Calculated properties

In3Se4 (R-3m, No. 166), Ti on the In site (Ti_In) (3-fold site), 1 in every 12 substituted by HSE06 => D(E) averaged from about 0.4 eV below to about 0.4 eV above EF 0.216 states/eV per atom
AgSnSb (F-43m), (110) surface, 7.1 Å film by HSE06 => calculated lowest direct band-gap energy E_dir 0.673 eV